DFT results

At the RPBE + harmonic transition-state theory on rescaled r2SCAN geometries and vibrations level, chlorine diffusing interstitially in tungsten carbide (WC) [P-6m2] (ground state Cl_C with the C atom pushed out, fast axis, weakly anisotropic, p(HCl) = p(H2) = 1 bar, infinite dilution, compound formation suppressed) (remark: not checked against measurements; the small cell strains the interstitial, raising its energy; the small cell strains the saddle, raising its energy; a lower path may have been missed) shows a log₁₀ of the permeability Φ (atoms m⁻¹ s⁻¹) at 100 °C of -174.8, a log₁₀ of the permeability Φ (atoms m⁻¹ s⁻¹) at 400 °C of -89.2 and a log₁₀ of the permeability Φ (atoms m⁻¹ s⁻¹) at 800 °C of -49.4.